DFT results

According to r²SCAN, lead hafnium titanium oxide (Pb$_{2}$HfTiO$_{6}$) in No. 146 has a rigidity modulus of 23 GPa and an E of 56 GPa.
According to HSE, SrBi$_{4}$Si$_{3}$O$_{13}$ in No. 173 has a calculated VBM–CBM gap of 4.88 eV.
According to r2SCAN+rVV10, sodium tin chloride (Na$_{3}$SnCl$_{7}$) in No. 8 (remark: without LO-TO splitting) has an ω$_{max}$(Γ) of 308 cm-1.
According to r2SCAN+DMFT at 600 K with U = 5 eV and a fixed double counting, paramagnetic, with an assumed rate for phonons, Mn5Fe2H13 in R3 (u: 5.0, double counting: fixed, bands: r2scan, kelvin: 600) has an electrical resistivity ρ of the paramagnetic phase at 600 K from DMFT of 802 μΩ·cm and a paramagnetic-state thermoelectric power at 600 K from dynamical mean-field theory of -103 μV/K.
At the r²SCAN level, NaLi5Zn3S6 in P31m shows a maximum thickness-mode coupling k_t² for longitudinal bulk acoustic waves of 12.7 %, a maximum longitudinal piezoelectric coefficient d$_{33}$ of 26.5 pC/N, a maximum longitudinal piezoelectric constant e$_{33}$ of 0.79 C/m2, a largest transverse piezoelectric stress coefficient e$_{31}$,f of a film clamped in plane of 0.47 C/m2, a g$_{33}$,max of 239.2 mV m/N and a hydrostatic charge constant (d$_{h}$) of 15.4 pC/N.
At the r²SCAN level, the (110) facet of PtGa$_{5}$ intermetallic in No. 140 shows a surface energy γ of 0.70 J/m2.
According to r2SCANh, CsLu$_{4}$Ga$_{3}$Sn$_{2}$O$_{15}$ in No. 143 has an average volume per atom of 15.1 Å3/atom.
According to r²SCAN, the (010) surface of Zn2Sn2AsP3 in C2 has a surface energy γ of 0.87 J/m2.
At the HSE level, cerium hafnium oxide (CeHfO$_{4}$) in No. 115 shows a formation energy per atom of -3.46 eV per atom.
At the r²SCAN level, Co3Ni4Si13As in R3 shows a B$_{0}$ of 171 GPa.
According to r2SCAN, harmonic, perovskite CaFeO$_{3}$ in No. 62 has a lowest zone-centre optical mode frequency calculated with r2SCAN (negative if imaginary) of -233 cm-1, a r2SCAN most negative phonon frequency (0 if no imaginary modes) of -233 cm-1 and a max. phonon freq. (r2SCAN) of 583 cm-1.
According to HSE, GaBP$_{2}$ in No. 122 (temperature: 300) has a HSE06 BTE lattice thermal conductivity κ$_{L}$ in the best-conducting direction at 300 K of 77.43 W/(m K), a Tr(κ$_{L}$)/3 of the isotope-pure crystal at 300 K from the phonon Boltzmann equation with HSE06 of 78.79 W/(m K), a relative weight of the four-phonon channel in the scattering of phonons that carry heat, from HSE06-based Boltzmann transport at 300 K of 4.0 %, a Λ$_{50}$ at 300 K (phonon BTE, HSE06) of 689.7 nm, a phonon thermal conductivity along a at 300 K from the BTE with HSE06 force constants of 77.43 W/(m K) and a lattice thermal conductivity κ$_{b}$ at 300 K from HSE06 BTE calculations of 77.43 W/(m K).
According to r²SCAN, indium molybdenum oxide (In$_{2}$MoO$_{6}$) in No. 60 has a calculated VBM–CBM gap of 2.28 eV.
At the r²SCAN level, LiCaMgAsTe in P3m1 shows a B$_{0}$ of 45 GPa.
According to r²SCAN, CO$_{2}$ in No. 136 has a rigidity modulus of 4 GPa and an E of 10 GPa. As measured, CO2 (solid, Pa-3) has a Young's modulus of 13.12 GPa (80 K).
At the GGA-PBEsol level, lithium palladium oxide (Li$_{2}$PdO$_{2}$) in No. 71 shows a net spin moment of 0.00 μB per atom.
At the a constant relaxation time in r2SCAN with spin-orbit coupling level, radium lead oxide (Ra$_{3}$PbO) in No. 194 (temperature: 300, doping: 18) shows an n-type Seebeck coefficient S at 10¹⁸ cm⁻³ and 300 K (CRTA) of -15 μV/K and a thermopower at 300 K for hole doping of 10¹⁸ cm⁻³ within the constant scattering time approximation of 140 μV/K.
According to r²SCAN, Li13Cr3Mn2Si10HF10 in P4/mmm has a rigidity modulus of 82 GPa and an E of 195 GPa.
At the HSEsol level, AgGeSbSe$_{3}$ in No. 9 shows a formation energy per atom of -0.23 eV per atom.
At the Boltzmann equation in r2SCAN+U level, Mg$_{2}$FeGaAl$_{2}$O$_{8}$ in No. 20 shows an off-diagonal share of the phonon thermal conductivity at 300 K in an r2SCAN+U BTE calculation of 2.86 % and a r2SCAN+U BTE mode-averaged phonon linewidth normalized by frequency at 300 K of 0.69 %.
According to r²SCAN, MoO$_{2}$F in No. 123 has a rigidity modulus of 92 GPa and an E of 236 GPa.
At the r2SCAN+rVV10 level, Ge$_{3}$SiS$_{8}$ in No. 115 shows a net spin moment of 0.00 μB per atom.
At the r²SCAN level, Ga$_{12}$O$_{17}$(OH) in No. 8 shows a volumetric mass density of 5.77 g/cc, a cohesive energy of 4.79 eV per atom and a N(E$_{F}$) of 0.036 per eV per atom.
At the Boltzmann equation in r2SCAN+rVV10, with Mg's mass set to 209 level, MgPo in No. 216 (temperature: 300, mass of: Mg, mass: 209.0) shows an off-diagonal share of the phonon thermal conductivity at 300 K from r2SCAN Boltzmann transport with one atomic species assigned a different mass of 1.45 %, a relative weight of four-phonon processes in the scattering of heat-conducting phonons at 300 K after changing the mass of one atomic species (r2SCAN Boltzmann transport) of 26.1 %, a phonon MFP at 50% κ$_{L}$ accumulation at 300 K from the r2SCAN BTE with the atomic mass of one element modified of 143.4 nm, a lattice thermal conductivity along the a axis at 300 K from the Boltzmann transport equation in r2SCAN with the atomic mass of one element changed of 4.54 W/(m K), a b-direction κ$_{ph}$ at 300 K from the Peierls–Boltzmann equation at the r²SCAN level, with one element assigned a different atomic mass of 4.54 W/(m K) and a κ$_{ph}$ ∥ c (300 K, phonon BTE, DFT-r2SCAN, modified mass for one element) of 4.54 W/(m K).